Simulation summary

At the PBEsol+D3 level, monoclinic GeSiO4 (Cm) (Cm order with 50% unlike pairs) (remark: doubtful: it includes the strain energy of another functional's geometry) shows a relative energy taking the Cm atomic ordering with 75% unlike-species pairs as zero of -1.219 meV atom⁻¹.